Calculated properties

[r2SCAN] Al4Zr2C5 [R-3m], -0.75% biaxial strain in the (10-10) plane: strain normal to the (10-10) plane = 0.391 %
[r2SCAN] WRu₄NiAl₂ [R3̄m, No. 166], -1.2% isotropic strain within the (101̄0) plane: strain normal to the (10-10) plane = 0.956 %
[PBEsol] RbPrSe2 [R-3m], +1.6% biaxial strain in the (10-10) plane: strain normal to the (10-10) plane = -0.794 %
[r2SCAN] Mg₂Sn₅S₅Se₂ [R3m, No. 160], -2.4% isotropic strain within the (101̄0) plane: strain normal to the (10-10) plane = 2.291 %
[r2SCAN] W₇Co₆ [R3̄m, No. 166], +1.2% isotropic strain within the (101̄0) plane: strain normal to the (10-10) plane = -1.103 %
[r2SCAN] Ti₃MoC₃N [R3m, No. 160], -2.25% isotropic strain within the (101̄0) plane: strain normal to the (10-10) plane = 1.328 %
[r2SCAN] Ta₂Mo₅ [R3̄m, No. 166], +1% isotropic strain within the (101̄0) plane: strain normal to the (10-10) plane = -0.913 %
[r2SCAN] Hf₅Ga₂C₃ [R3̄m, No. 166], +0.8% isotropic strain within the (101̄0) plane: strain normal to the (10-10) plane = -0.363 %
[HSE06] palmierite-type Sr₃V₂O₈, -1% isotropic strain within the (101̄0) plane: strain normal to the (10-10) plane = 0.982 %
[HSE06] Cs2Rb2KCuSb2 [R-3m], -1% biaxial strain in the (10-10) plane: strain normal to the (10-10) plane = 0.747 %
[r2SCAN] Ti₂InN [P6₃/mmc, No. 194], -0.8% isotropic strain within the (101̄0) plane: strain normal to the (10-10) plane = 0.550 %
[PBEsol] Ti₃TaC₂N₂ [R3̄m, No. 166], +0.75% isotropic strain within the (101̄0) plane: strain normal to the (10-10) plane = -0.428 %